compound & space group & case & theory & relaxed interlayer spacing (layers 1 and 2 from the top) [Å] & relaxed interlayer spacing (layers 2 and 3 from the top) [Å] & relaxed interlayer spacing (layers 3 and 4 from the top) [Å] \\
\hline
AlNi & No. 221 & unsupported (110) film with a thickness of 1.82 nm, made, 9 atomic layers thick, top surface covered by an ordered fluorine overlayer at 8.6 atoms nm⁻² & r²SCAN & 2.048 & 2.025 & 2.027 \\